Computed values

We ran r2SCAN on La4IrO7 (lanthanum iridium oxide) (C2/m, no. 12) and found that its saturation magnetic polarisation Js is 0.021 T and its spin polarization at the Fermi level is 26 %.

When Ni2Pt3Cu4 intermetallic (C2/m, no. 12) is calculated with r2SCAN, the saturation magnetic polarisation Js is 0.19 T and the spin polarization at the Fermi level is -46 %.

When V3Fe3C (vanadium iron carbide) (Fd-3m, no. 227) is calculated with r2SCAN, the saturation magnetic polarisation Js is 0.67 T and the spin polarization at the Fermi level is 6 %.

When AgMnTe2 (silver manganese telluride) (R-3m, no. 166) is calculated with r2SCAN, the saturation magnetic polarisation Js is 0.48 T and the spin polarization at the Fermi level is 87 %.

We ran r2SCAN on FeNi12Pt3 (P4/mmm) and found that its saturation magnetic polarisation Js is 0.85 T and its spin polarization at the Fermi level is -70 %.

We ran r2SCAN on Sr6Ca2Mg intermetallic (P42/mnm, no. 136) and found that its saturation magnetic polarisation Js is 0.009 T and its spin polarization at the Fermi level is -17 %.

When CrSeCl (P3m1, no. 156) is calculated with r2SCAN+rVV10, the saturation magnetic polarisation Js is 0.54 T.

We ran r2SCAN on EuGeSbO6 (P312, no. 149) and found that its saturation magnetic polarisation Js is 0.62 T.

We ran r2SCAN+rVV10 on NpSn2F8 (neptunium tin fluoride) (C2/m, no. 12) and found that its saturation magnetic polarisation Js is 0.22 T.

We ran r2SCAN on SrMgIrO6 (strontium magnesium iridium oxide) (P312, no. 149) and found that its saturation magnetic polarisation Js is 0.093 T and its spin polarization at the Fermi level is 90 %.

When CeEu2B2N4 (Immm, no. 71) is calculated with r2SCAN, the saturation magnetic polarisation Js is 1.33 T and the spin polarization at the Fermi level is 87 %.

We ran r2SCAN on Y3VFe8 intermetallic (R3m, no. 160) and found that its saturation magnetic polarisation Js is 0.85 T and its spin polarization at the Fermi level is -35 %.